Computed values

| Crystal | Space group | Method | Result |
|---|---|---|---|
| YTiIr | P4/nmm | DFT-r2SCAN | nearest neighbours (Ti–Ir) 2.55 Å; nearest neighbours (Y–Ir) 2.92 Å |
| MgFe$_{3}$B$_{2}$ (magnesium iron boride) | P6$_{4}$22 | DFT-r2SCAN | nearest neighbours (B–B) 1.79 Å; nearest neighbours (Fe–B) 2.06 Å; nearest neighbours (Mg–B) 2.63 Å |
| Ti-Fe-Ru compound Ti$_{5}$Fe$_{4}$Ru | P4/mmm | DFT-r2SCAN | nearest neighbours (Ti–Fe) 2.56 Å; nearest neighbours (Ti–Ru) 2.61 Å |
| KLaSnSe$_{4}$ (potassium lanthanum tin selenide) | P2$_{1}$ | r2SCAN+rVV10 | nearest neighbours (Sn–Se) 2.48 Å; nearest neighbours (La–Se) 3.05 Å; nearest neighbours (K–Se) 3.29 Å |
| V-W-Mo compound V$_{5}$W$_{5}$Mo$_{2}$ | C2/m | DFT-r2SCAN | nearest neighbours (V–W) 2.64 Å; nearest neighbours (V–Mo) 2.66 Å |
| Tb-Cd compound TbCd$_{3}$ | Cmcm | DFT-r2SCAN | nearest neighbours (Cd–Cd) 2.99 Å; nearest neighbours (Tb–Cd) 3.17 Å |
| La2Au6Si3 | P-62m | DFT-r2SCAN | nearest neighbours (Au–Si) 2.44 Å; nearest neighbours (La–Au) 3.14 Å |
| Ba$_{3}$Pb$_{2}$BiO$_{9}$ (barium lead bismuth oxide) | P$\bar{1}$ | DFT-r2SCAN | nearest neighbours (Bi–O) 2.14 Å; nearest neighbours (Pb–O) 2.16 Å; nearest neighbours (Ba–O) 2.71 Å |
| Rb$_{2}$ScU$_{2}$S$_{6}$ (rubidium scandium uranium sulfide) | C2/m | r2SCAN+rVV10 | nearest neighbours (Sc–S) 2.62 Å; nearest neighbours (U–S) 2.74 Å; nearest neighbours (Rb–S) 3.31 Å |
| YHfPt | Pnma | DFT-r2SCAN | nearest neighbours (Hf–Pt) 2.65 Å; nearest neighbours (Y–Pt) 2.87 Å |
| In-Ga-Sn compound In$_{4}$Ga$_{4}$Sn | I4/mmm | DFT-r2SCAN | nearest neighbours (Ga–Ga) 2.74 Å; nearest neighbours (In–Ga) 2.97 Å; nearest neighbours (Ga–Sn) 3.15 Å |
| Ba-Pt-Sn compound Ba$_{3}$Pt$_{4}$Sn$_{4}$ | Immm | DFT-r2SCAN | nearest neighbours (Pt–Sn) 2.68 Å; nearest neighbours (Ba–Pt) 3.47 Å |
| Mn22GeC6 | P-1 | DFT-r2SCAN | nearest neighbours (Mn–C) 2.02 Å; nearest neighbours (Mn–Mn) 2.35 Å; nearest neighbours (Mn–Ge) 2.56 Å |
| CuAu$_{2}$F$_{6}$ (copper gold fluoride) | C2/c | DFT-r2SCAN | nearest neighbours (Cu–F) 1.89 Å; nearest neighbours (Au–F) 1.93 Å |
| Na$_{2}$TlLaBr$_{6}$ (sodium thallium lanthanum bromide) | R3 | r2SCAN+rVV10 | nearest neighbours (Na–Br) 2.89 Å; nearest neighbours (La–Br) 2.95 Å; nearest neighbours (Tl–Br) 3.22 Å |
| Cs$_{2}$Pb$_{2}$Te$_{3}$ (cesium lead telluride) | C2/c | r2SCAN+rVV10 | nearest neighbours (Pb–Te) 3.03 Å; nearest neighbours (Cs–Te) 3.78 Å |